{"compound": "pyrite-type PtSb2", "system": "Ga_Pt, 1 in 8", "method": "DFT (PBE)", "substitution energy [eV]": 1.84}